formula & symmetry & system & method & remark & result & experimental value \\
\hline
hexagonal Er5Ge3N(11-22) & P6_3/mcm & - & r2SCAN meta-GGA & - & surface energy per unit area 1.2 J/m2 & - \\
Cd2SnGeN4 & Pmn21 & (120) surface & r2SCAN meta-GGA & - & surface energy per unit area 1.3 J/m2 & - \\
Au5Sn & R32 & - & r²SCAN+rVV10 & - & density 16.91 g/cc; energy relative to competing phases 27 meV per atom; E_coh 3.77 eV per atom; density of states at the Fermi level 0.28 per eV per atom & density 16300 kg/m³, or 16.3 g/cm³ (ζ') \\
Sr2ScGaO5 & Ima2 & - & r2SCAN meta-GGA & - & average volume per atom 14 Å³/atom & - \\
orthorhombic BaB2S3O13 & Pnma & - & r2SCAN meta-GGA & - & bulk elastic modulus 36 GPa & - \\
Hf4AuC2N & R-3m & interstitial Cu & r2SCAN meta-GGA & - & binding energy Eb of one inserted Cu atom -0.84 eV; relaxation volume of one Cu interstitial 11.1 Å^3; change in the cell's net magnetic moment due to a single copper interstitial 0.00 μ_B & - \\
triclinic Mn6Ga29(0 1 -1) & P-1 & - & r2SCAN meta-GGA & on the first side of (01−1), O next to Mn, H to Ga and Mn & ΔE‡_diss(H2O*, r²SCAN) 0.87 eV; r2SCAN E_act for surface dissociation of H2O (gas-phase initial state) 0.41 eV; r²SCAN transition state energy for dissociative chemisorption of H2O 0.413 eV & - \\
RbCaAs & P4/nmm & - & r²SCAN+rVV10 & - & heat of formation -1.0 eV per atom & - \\
orthorhombic Hf2TiN2 & Immm & - & r2SCAN meta-GGA & - & G-modulus 79 GPa; modulus of elasticity 211 GPa & - \\
Sr3Cd4Sn4 & Immm & (121) surface & r2SCAN meta-GGA & on (121), N next to Sr, H to Sn and Sr & ΔE‡_diss(NH3*, r²SCAN) 1.31 eV; r2SCAN E_act for surface dissociation of NH3 (gas-phase initial state) 0.46 eV; NH3 dissociated-state energy with the fragments next to each other (r2SCAN meta-GGA) -0.40 eV; r²SCAN transition state energy for dissociative chemisorption of NH3 0.461 eV & - \\
cubic ScZr3N(3 1 0) & Pm-3m & - & r2SCAN meta-GGA & - & surface energy per unit area 1.9 J/m2 & - \\
rhombohedral Li16Mn7ZrTe8O48 & R3 & - & r²SCAN+U & - & bulk elastic modulus 152 GPa & - \\
orthorhombic ordered CdTe0.75Se0.25 & Pmm2 & - & r²SCAN+rVV10 & - & bulk elastic modulus 45 GPa & - \\
β-ZrSi & Cmcm & N in an interstitial position (N_i) & r2SCAN meta-GGA & - & binding energy Eb of one inserted N atom -0.37 eV; relaxation volume of one N interstitial 8.4 Å^3; change in the cell's net magnetic moment due to a single nitrogen interstitial 0.00 μ_B & - \\
triclinic LaY17Bi6O36(2 1 0) & P1 & - & r2SCAN meta-GGA & may be polar & surface energy per unit area 1.1 J/m2 & - \\
tetragonal BaSrMgWO6 & P4/nmm & - & HSE06 hybrid DFT & - & heat of formation -2.8 eV per atom & - \\
rhombohedral CdInPS & R3m & - & HSE06 hybrid DFT & - & calculated minimum direct band gap 1.53 eV; calculated band gap with SOC 1.49 eV & - \\
tetragonal Sc5Ir4Ag & P4/mmm & - & r2SCAN meta-GGA & - & average volume per atom 17 Å³/atom & - \\
2H delafossite AgCoO2(10-10) & - & spin-restricted & r²SCAN+U+rVV10 & - & surface energy per unit area 1.6 J/m2 & - \\
tetragonal Hf3Ge2(1 1 0) & P4/mbm & - & GGA-PBEsol & - & surface energy per unit area 2.2 J/m2 & - \\
Tl2HfO3 & P21/m & interstitial H & the study of a defect in HSE06 (with r²SCAN+rVV10's lattice and size correction) & - & formation energy of interstitial H⁺ at the valence band maximum (HSE06, relative to H2 gas) -1.19 eV & - \\
orthorhombic PuCu5Al7 & Imm2 & - & r2SCAN meta-GGA & - & r.m.s. velocity on the Fermi surface 4.54 10⁵ m/s; plasma energy along the a direction 3.81 eV; plasma frequency along the b axis 2.93 eV; c-axis plasma frequency 2.75 eV & - \\
tetragonal ordered Na2Se0.5S0.5(1 0 1) & P4/mmm & - & r²SCAN+rVV10 & - & ionization energy 4.2 eV & - \\
orthorhombic ZrTiIr(1 2 1) & Imma & - & r2SCAN meta-GGA & - & work function φ 3.7 eV & - \\